Simulation summary

| formula | symmetry | case | functional | remark | volume [A^3/atom] |
|---|---|---|---|---|---|
| Pb5Ge2S5Se2 | R3m | - | AM05 | - | 25 |
| BaCaS2 | P63/mmc | - | PET-MAD-S 1.6+D3(BJ) (machine-learned potential) | - | 27 |
| Ni3Pt6CoFe2 | C2/m | - | DFT (r2SCAN) | - | 13 |
| BAl2As2Sb | Pm | - | hybrid DFT (HSE06) | - | 21 |
| TiAgAl | Immm | - | EAM (force field) | - | 18 |
| BeCu2SnTe4 | I-4 | -1.6% uniaxial strain along [100] | HISS | - | 27 |
| GaIn2Au3O6 | C2/m | - | SevenNet-l3i5 (machine-learned potential) | - | 14 |
| EuOH | R-3m | - | DFT (r2SCAN) | - | 14 |
| ZnIrMo2 | P4/mmm | - | DFT (PBEsol) | - | 14 |
| W5Al | P4/mmm | - | DFT (r2SCAN) | - | 16 |
| Au5Mn | Cmmm | - | hybrid DFT (HSE06) | - | 17 |
| 1T-ZrTe2 | P-3m1 | - | r2SCAN+D3(BJ) | - | 31 |
| AuLiP2 | Cm | - | MACE-MPA-0 (machine-learned potential) | - | 20 |
| InTlCs2F6 | Fm-3m | - | MACE-MPA-0 (machine-learned potential) | - | 22 |
| ordered Sn0.125Ge0.625Si0.25 | Cmm2 | - | rVV10 | - | 25 |
| Sn2AuNi2 | P3m1 | pressure: 3 GPa | mBEEF | - | 16 |
| TaLiNaCsS4 | I-4 | - | DFT (r2SCAN) | - | 28 |
| Pb2RuBaO6 | R-3 | - | DFT (r2SCAN) | - | 16 |
| CaCdSi | Cmcm | - | DFT (PBEsol) | - | 22 |
| NbCo4Ag | F-43m | - | DFT (r2SCAN) | doubtful | 13 |
| MgFe2O3 | C2/m | at 1.5 GPa | PET-OMat-S (machine-learned potential) | not the ground state; doubtful | 10 |
| ordered BiBr2I0.5Cl0.5 | Cm | - | r2SCAN+rVV10 | - | 36 |
| GeTe2 | P-3m1 | - | hybrid DFT (HSE06) | - | 27 |
| SrLiNaSiO4 | I-4 | - | hybrid DFT (HSE06) | - | 12 |